Simulation summary

Compound, Symmetry, Case, Theory, Remark, E_form [eV]
HgScCsF6, P312, "neutral F self-interstitial, relative to the pure elements, supercell of 27 atoms", PBEsol, -, 0.29
MoW8, I4/mmm, "neutral Mo on the W site (next to 2 Mo and 6 W), 27-atom simulation cell, W-rich chemical potentials", r2SCAN, -, 0.01
Ga2Ba3Si2, Immm, "neutral Ga vacancy, relative to the pure elements, supercell of 35 atoms", r2SCAN, -, 1.86
Al2Ir3Mn, P4/mmm, "neutral Mn vacancy, relative to the pure elements, supercell of 24 atoms", TM, doubtful: it includes the strain energy of another functional's geometry, 2.56
CrMoW2N4, P-6m2, "neutral N vacancy (next to 3 Cr and 3 W), relative to the pure elements, supercell of 32 atoms", r2SCAN+SOC, -, 0.93
SnPb4Se2Te3, Imm2, "neutral Te vacancy (site 3 of 3), relative to the pure elements, supercell of 30 atoms", PET-OMat-S (machine-learned potential), -, 1.88
Ga3Pt4CaSr2, P-4m2, "neutral Pt vacancy (site 1 of 3), relative to the pure elements, supercell of 30 atoms", r2SCAN+SOC, doubtful: it includes the strain energy of another functional's geometry, 1.55
BiScSb2Se6, -, "neutral Sb vacancy (3-fold site) in a sheet, relative to the pure elements, supercell of 20 atoms", HSE06, doubtful: it includes the strain energy of another functional's geometry, 2.71
InPtMg2Sr, I4mm, "neutral Sr vacancy, relative to the pure elements, supercell of 25 atoms", vdW-DF2, doubtful: it includes the strain energy of another functional's geometry, 1.85
TiCo4Al5, P4/mmm, "neutral Ti vacancy, 40-atom cell, from the pure elements", SevenNet-l3i5 (machine-learned potential), -, 1.48
Pd5Al3, P63/mcm, "neutral Xe interstitial, 32-atom cell, Al-rich", vdW-DF3-opt1, doubtful: it includes the strain energy of another functional's geometry, 6.34
Nb5W2, I4/mmm, "neutral Nb vacancy (site 1 of 3), 35-atom cell, W-rich", PBEsol, -, 3.08